Relaxed structures from a DFT study of the aqueous oxidation of the Si-Si bond of SiH(SiH3)(OH)-SiH3 (a cluster model of silicon) by ClO⁻; 3 further explicit waters

They can include metastable forms and fragments. Learned potentials proposed many of the starting structures.

The reactants' complex (1 Cl, 14 H, 5 O and 3 Si atoms, charge -1, singlet), relaxed in B3LYP-D4 in a continuum of water:
23
pbc="F F F"
O -0.143 0.212 -1.495
Si 0.023 -1.424 -1.274
Si -1.501 -2.232 0.33
Si 2.218 -1.991 -0.638
O 0.904 1.679 0.299
Cl 2.476 2.13 -0.159
O -2.524 1.689 -1.136
O -0.946 3.579 0.256
O 0.895 0.484 2.691
H 0.303 0.812 -0.788
H -0.282 -2.076 -2.578
H -1.216 -1.64 1.666
H -2.906 -1.897 -0.029
H -1.391 -3.712 0.453
H 3.218 -1.473 -1.61
H 2.351 -3.473 -0.579
H 2.546 -1.444 0.705
H -1.78 1.085 -1.342
H -2.087 2.407 -0.627
H -1.203 3.739 1.176
H -0.192 2.922 0.308
H 0.914 0.914 1.792
H 0.324 -0.29 2.577

The products' complex (1 Cl, 14 H, 5 O and 3 Si atoms, charge -1, singlet), relaxed in B3LYP-D4 in a continuum of water:
23
pbc="F F F"
O -1.156 0.721 -1.078
Si 0.321 0.197 -1.579
Si 1.963 1.862 -1.38
Si 0.738 -2.748 -0.653
O 0.812 -1.09 -0.651
Cl -1.693 0.049 3.217
O -1.266 2.263 1.069
O -2.591 -1.266 0.448
O 1.275 -0.253 2.124
H -1.209 1.337 -0.288
H 0.128 -0.299 -2.963
H 1.603 3.043 -2.208
H 2.096 2.294 0.036
H 3.274 1.337 -1.845
H 0.338 -3.198 0.698
H -0.249 -3.198 -1.663
H 2.078 -3.287 -0.985
H -2.024 2.867 1.064
H -1.447 1.627 1.807
H -2.331 -0.92 1.33
H -2.171 -0.639 -0.173
H 1.153 -0.519 1.195
H 0.36 -0.18 2.477

An intermediate (1 Cl, 14 H, 5 O and 3 Si atoms, charge -1, singlet), relaxed in B3LYP-D4 in a continuum of water:
23
pbc="F F F"
O 0.87 0.159 -1.817
Si 0.788 -0.489 -0.134
Si 2.318 -2.241 -0.506
Si -1.515 -1.02 -0.341
O 0.494 -1.004 1.716
Cl 1.869 -0.876 2.749
O -0.446 2.513 -1.863
O -1.132 3.109 0.809
O -1.163 0.961 2.639
H 0.025 1.638 -1.912
H 1.315 0.807 0.368
H 3.731 -1.762 -0.56
H 2.049 -2.865 -1.837
H 2.268 -3.338 0.501
H -2.156 -1.76 0.781
H -1.684 -1.861 -1.563
H -2.324 0.211 -0.569
H 0.621 -0.456 -2.524
H -1.274 2.375 -2.348
H -0.889 2.817 -0.097
H -1.133 2.303 1.368
H -0.593 0.204 2.355
H -2.039 0.576 2.787

An intermediate (1 Cl, 14 H, 5 O and 3 Si atoms, charge -1, singlet), relaxed in B3LYP-D4 in a continuum of water:
23
pbc="F F F"
O 0.761 1.153 -0.981
Si -0.843 1.034 -0.485
Si -0.96 2.14 1.589
Si -1.967 -1.019 -0.259
O -0.24 -1.942 -0.603
Cl -0.284 -3.667 -0.639
O 1.493 -1.508 1.558
O 1.397 -0.984 -2.494
O 2.751 0.941 0.892
H 1.058 0.469 -1.637
H -1.683 1.815 -1.446
H -0.281 1.353 2.654
H -2.374 2.346 2.003
H -0.303 3.477 1.534
H -2.559 -1.735 -1.427
H -2.046 -1.749 1.039
H -3.207 -0.108 0.009
H 0.891 -1.624 0.789
H 1.954 -0.66 1.385
H 0.971 -1.023 -3.364
H 0.779 -1.462 -1.878
H 2.059 1.114 0.208
H 2.632 1.64 1.553
